[r2SCAN+rVV10] ordered KW3Se1.5S1.5 (No. 147): density = 8.22 g/cm³, energy above competing phases = 51 meV/atom, cohesive energy = 5.62 eV/atom
[DD-RSH-CAM with spin-orbit coupling] CsAg2I3 (No. 4): calculated excess of the least direct gap over the band gap by DD-RSH-CAM = 0.00 eV
[r2SCAN] CoNi3Ge2Si2 (No. 31): density = 7.27 g/cm³, energy above competing phases = 53 meV/atom, cohesive energy = 4.80 eV/atom, states at Fermi level = 0.28 per eV per atom
[HSE06] Al5CO4N (No. 143): calculated band gap = 4.72 eV